Simulation summary

formula, space group, system, functional, remark, result, lab value
HfSn2GeO8, Cmm2, -, r²SCAN, -, cell volume per atom 11.5 A^3/atom, -
ordered Sn0.5Si2Ge1.5C, "Cm, #8", -, PET-OMat-S (machine-learned potential), -, ΔEf 0.27 eV per atom, -
tetragonal barium metatitanate, -, -, GGA-PBEsol, doubtful, cell parameter along the c axis 4.069 angstrom, "a = 3.992, c = 4.036 Å (tetragonal, bulk)"
Rb2TeO3 (rubidium tellurite), "C2/m, #12", (010) plane strained biaxially by -1%, PET-OMAD-S (machine-learned potential), -, strain energy 0.580 meV atom⁻¹; mean in-plane stress σ∥ (positive = tensile) -0.409 GPa, -
ordered Ge2.5Si0.5N4, "I-4, #82", (001) plane strained biaxially by +1%, r²SCAN, -, lattice parameter a 6.833 angstrom; cell parameter along the c axis 6.635 angstrom; mass density 5.395 g/cm3; mean NN distance 1.808 angstrom; minimum distance from N to its nearest neighbors 1.756 angstrom; longest N bond length in the first coordination shell 1.869 angstrom, -
NbHfGa6 intermetallic, "C2/m, #12", -, PET-MAD-S 1.6 (machine-learned potential), -, shear modulus (VRH average) 75.86 GPa; E_Hill 181.9 GPa, -
ordered LiCa0.5Sr0.5H3, "P4/mmm, #123", -, PET-OMat-S (machine-learned potential), without LO-TO splitting, highest Γ-point phonon frequency 1307 1/cm, -
rutile tin(IV) oxide, -, -, PBEsol0, -, theoretical minimum direct band gap 3.032 eV, band gap 3.6 eV (bulk)
CaGa2 intermetallic, "Fd-3m, #227", -, GGA-PBEsol, -, bulk modulus K 56 GPa, -
tausonite (strontium titanium trioxide), -, (111) plane strained biaxially by -3%, GGA-PBEsol, -, strain energy 26.97 meV atom⁻¹; mean in-plane stress σ∥ (positive = tensile) -12.35 GPa, -
GaAlN2, P3m1, -0.8% biaxial strain in the (0001) plane, GW (G0W0 from LDA), -, theoretical bandgap 4.19 eV, -
cesium gold lithium chloride CsAuLiCl3, "Ama2, #40", -, PET-MAD-S 1.6 (machine-learned potential), without LO-TO splitting, highest Γ-point phonon frequency 463 1/cm, -
LaYB8C4, "I4/mmm, #139", -, LDA, -, theoretical bandgap 0.00 eV, -
vanadium tantalum oxide VTaO4, "R-3m, #166", -, r²SCAN, -, cell volume per atom 9.8 A^3/atom, -
PbZrO3, I4/m, -, GGA-PBEsol, -, mh* (harmonic average over directions) 1.124 mₑ, -
FeCoSn2, P2/m, -, GGA-PBEsol, -, lattice parameter a 5.112 angstrom; unit cell dimension b 4.259 angstrom; cell parameter along the c axis 9.212 angstrom; mass density 8.748 g/cm3; mean NN distance 2.570 angstrom; β (conventional cell) 90.24 °, -